Simulation summary

Compound	Space group	System	Theory	Remark	Result	expt.
Ni2AuIn2	P3m1	-	SCAN	doubtful: it includes the strain energy of another functional's geometry	ΔHf -0.19 eV atom⁻¹	-
wurtzite-kesterite Ag2ZnSnS4	-	-	PET-OMat-S (machine-learned potential)	-	ΔHf -0.40 eV atom⁻¹	-
MgMoO4	Cmcm	-	DFT-PBEsol	-	ΔHf -2.33 eV atom⁻¹	MgMoO4 (C2/m): formation enthalpy = -329.9 kcal/mol, or -2.384 eV/atom (298 K)
La6Te4SO	C2/m	-	DFT-r2SCAN	-	ΔHf -2.04 eV atom⁻¹	-
PdCu4	I4/m	-	DFT-HSE06	-	computed bandgap energy 0.00 eV	-
Hf2MnFeRu4	I4/mmm	-	DFT-HSE06	-	computed bandgap energy 0.00 eV	-
hcp Ru	-	uniaxial [1-100] strain of +2%	AM05	-	average DOS within approximately ±0.2 eV of the Fermi level 0.777 states/eV per atom; mean carrier speed at the Fermi energy 6.639 10⁵ m/s; energy relative to the unstrained structure 8.633 meV per atom; axial stress under uniaxial loading (tensile positive) 10.47 GPa	-
Sn5GeSiC3	Cm	-	DFT-HSE06	-	computed bandgap energy 0.00 eV	-
MgAs2O4	C2/m	-	MACE-MPA-0 (machine-learned potential)	-	volume per atom 15.6 Å3/atom	-
CaLaInSn	F-43m	-	PET-OMat-S (machine-learned potential)	-	incompressibility 43 GPa	-
InGaN2	P3m1	uniaxial [0001] strain of -3%	GFN1-xTB (tight binding)	without LO-TO splitting	highest optical phonon frequency at Γ 483 cm⁻¹	-
LiCa4Al3N6	Im-3m	-	DFT-r2SCAN	-	volume per atom 15.9 Å3/atom	-
Pd3CuSn2	P4/mmm	-	DFT-HSE06	-	incompressibility 128 GPa	-
luzonite-type InGa3P4	-	-	GFN1-xTB (tight binding)	-	enthalpy of mixing ΔH_mix from the F-43m end members InP and GaP -98.56 meV per atom	-
In4AlSb5	I-4m2	-	DFT-r2SCAN	without LO-TO splitting	highest optical phonon frequency at Γ 306 cm⁻¹	-
VAu	P4/mmm	-	optB86b-vdW	-	ΔHf 0.05 eV atom⁻¹	-
In2Al3As5	I-4m2	at 3 GPa	DFT-PBEsol	-	softest optical mode frequency at q = 0 (negative if unstable) 44.40 cm⁻¹	-
SiO2	Ibam	uniaxial [100] strain of -2.4%	DFT-r2SCAN	-	maximum distance from O to its first-shell neighbors 1.624 Å; mean lateral strain ε_lat -0.089 %	-
GaAlAsSb	P3m1	at 4 GPa	DFT-r2SCAN	-	Tr(κL)/3 at 300 K 35.22 W/m·K; κL (⊥ c, 300 K) 38.97 W/m·K; c-axis lattice thermal conductivity at 300 K 27.74 W/m·K; direction-averaged lattice contribution to the thermal conductivity at 300 K with every element isotopically pure 36.06 W/m·K	-
InZrCu4	F-43m	-	DFT-PBEsol	without LO-TO splitting	highest optical phonon frequency at Γ 309 cm⁻¹	-
Rb2YScS4	P2/m	-	DFT-PBEsol	-	volume per atom 25.0 Å3/atom	-
RbNa2AgSO	Pmn21	-	DFT-PBEsol	-	ΔHf -0.90 eV atom⁻¹	-
LaAuSn	F-43m	-	DFT-r2SCAN	-	incompressibility 75 GPa	-
KRhSe2	R3m	-	rev-vdW-DF2	-	ΔHf -0.68 eV atom⁻¹	-